First-principles data

Formula & Symmetry & Method & Theoretical electronic band gap [eV] \\
\hline
Al4Se4BrClI2 & P1 & evGW0@PBEsol & 3.67 \\